## gas-phase dissociative ionization e⁻ + RhCp(NCMe) → RhCp + MeCN⁺ + 2 e⁻, NCMe: acetonitrile
PBE0-D3(BJ)//ωB97X-D3(BJ) results
remark: not checked against measurements
thermodynamic threshold energy at 0 K: 13.37 eV

## gas-phase dissociative electron attachment e⁻ + Pt(CO)2(NCMe) → Pt(CO)2⁻ + MeCN, NCMe: acetonitrile
ωB97M-V//ωB97X-D3(BJ) results
remark: not checked against measurements
thermodynamic threshold energy at 0 K: -0.40 eV